* AsIn₂P (R3m), (0001) in-plane biaxial strain of +1%: GFN1-xTB (tight binding) volume 28 Å³ per atom